| formula | case | functional | remark | work function difference (coated minus uncoated) [eV] |
|---|---|---|---|---|
| clean W(110) | ordered monolayer of the amine C8H19N (R-NH2 → RNH2*, R = octyl), 3.54 molecules/nm², 1 per cell | optB88-vdW on rev-vdW-DF2 geometries | this kind of calculation missed its lab check; such changes were mostly too negative; noisy by about 0.05 eV | -2.50 |